{"formula": "Al3Cu", "sg": "Pm-3m", "xc": "DFT (PBEsol)", "mass density [g/cm^3]": 4.060, "average distance from each atom to its closest neighbor [Å]": 2.754, "a [Å]": 3.895, "mean nearest-neighbour (NN) distance of copper for a coordination number of 12 [Å]": 2.754, "mean nearest-neighbour (NN) distance of aluminum for a coordination number of 12 [Å]": 2.754}
{"formula": "LiIr", "sg": "P-6m2", "xc": "vdW-DF-cx", "formation energy from the elements [eV atom⁻¹]": -0.1}
{"formula": "bcc K", "case": "under 4 GPa", "lab value": "K (Im-3m) at ambient pressure: bulk modulus = 3.2 GPa (isothermal)", "xc": "DFT (PBE)", "bulk elastic modulus [GPa]": 16}
{"formula": "K₂HF", "sg": "P4/mmm", "xc": "DFT (PBEsol)", "cell volume per atom [Å^3/atom]": 20}